Within r2SCAN, against HSE06's band edges, antimony at the phosphorus position in CdZnSi<sub>2</sub>P<sub>4</sub> (space group No. 82) is found to have a defect's donor level, below the conduction-band bottom of 1.89 eV and a defect's deepest level, from the nearer band edge of 0.25 eV.

CuPt3(SO4)4 (space group P-1) was studied in DFT (r2SCAN), where its density equals 5.00 g/cm³, its energy above competing phases equals 22 meV/atom and its cohesive energy equals 4.25 eV/atom.